First-principles data

We ran DFT-PBE on B$_4$Ir$_9$Sn$_5$ (space group No. 189) and found that its E$_{form}$ is -0.2 eV/atom.

When Li₂Eu₂SbAs (space group #11) is calculated with DFT-r2SCAN, the E$_{form}$ is -1.1 eV/atom.

When MnNiRe$_2$Si$_2$ (space group No. 40) is calculated with DFT-r2SCAN, the E$_{form}$ is -0.2 eV/atom.

When Al$_3$NaP$_2$S$_2$ (space group No. 115) is calculated with r2SCANh, the E$_{form}$ is -1.1 eV/atom.

We ran r2SCAN+U+rVV10 on NaAg4Mn2Cl12 (space group P-1) and found that its E$_{form}$ is -1.0 eV/atom.

When N$_3$Ni$_{16}$ (space group No. 166) is calculated with DFT-r2SCAN, the E$_{form}$ is 0.1 eV/atom.

We ran DFT-HSE06 on H$_2$K$_4$O (space group No. 166) and found that its E$_{form}$ is -0.5 eV/atom.

When Co$_2$LiO$_4$ (space group No. 10) is calculated with r2SCAN+U+rVV10, the E$_{form}$ is -1.3 eV/atom.

We ran r2SCAN+rVV10 on AgBBa$_2$Se$_4$ (space group No. 70) and found that its E$_{form}$ is -1.2 eV/atom.

When CsLi$_2$Mg$_2$Sn$_2$ (space group No. 166) is calculated with DFT-r2SCAN, the E$_{form}$ is -0.3 eV/atom.

We ran DFT-r2SCAN on CdPt$_2$Sm$_2$ (space group No. 127) and found that its E$_{form}$ is -1.1 eV/atom.

We ran r2SCAN+rVV10 on RbYCl3 (space group P63/mmc) and found that its E$_{form}$ is -2.3 eV/atom.

When As$_2$CrCsCu$_3$ (space group No. 62) is calculated with r2SCAN+rVV10, the E$_{form}$ is -0.2 eV/atom.

We ran DFT-r2SCAN on LiMnSi (space group No. 129) and found that its E$_{form}$ is -0.2 eV/atom.

When YTh2SiN5 (space group Pna21) is calculated with DFT-r2SCAN, the E$_{form}$ is -1.8 eV/atom.

When HgO$_3$Si (space group No. 62) is calculated with DFT-r2SCAN, the E$_{form}$ is -1.9 eV/atom.